ScHfCo2 (space group Fm-3m, #225) by r2SCAN => density 9.08 g/cm³, energy above competing phases 7 meV/atom, cohesive energy 5.34 eV/atom, states at Fermi level 0.36 per eV per atom
MoF3 (space group R-3c, #167), transition: Néel by r²SCAN+U fit to orders, Monte Carlo => Néel temperature by the fit to orders 42 K; vs lab value: Néel temperature = 185 K (NMR)
RbLuTa2O7 (space group R3, #146) by r2SCAN => magnetic moment 0.00 μB per atom
LaNi2Sn2 (space group I4/mmm, #139) by r2SCAN => volume 20.8 Å³ per atom
Li2CoFe3O8 (space group P2/c, #13) by r2SCAN => theoretical band gap 0.19 eV
LiCuMnSe2 (space group I-4, #82) by r2SCAN => volume 20.2 Å³ per atom
Tl2NiFeCl6 (space group P4/mmm, #123) by r²SCAN+U+rVV10 => largest atomic moment 3.55 μB, magnetisation 0.00 T, lead of parallel spins over the best other order -106.3 meV per magnetic atom
KSrCrF6 (space group P31c, #159) by r²SCAN+U (remark: the magnetic order is undecided) => largest atomic moment 2.39 μB, magnetisation 0.28 T, lead of parallel spins over the best other order 0.0 meV per magnetic atom